DD-PBE0 on HSE06 geometries predicts that a vacancy of O in cubic Y2O3 in Ia-3 (charge -1, spin 1/2, about C1 symmetry, nucleus: Y with 6 O at 2.25 to 2.34 Å, 3.85 Å from the atom with the most spin) (remark: hardly checked against measurements for such a metal; the orbital term is left out, and may be large; the isotropic part lacks core polarization) has an isotropic ⁸⁹Y hyperfine coupling a of -11.7 MHz and an axial ⁸⁹Y hyperfine coupling b (A∥ = a + 2b) of -0.81 MHz.